Simulation summary

Sc4Se3O4 (space group Amm2) by DFT-HSE06 => energy of formation -2.82 eV/atom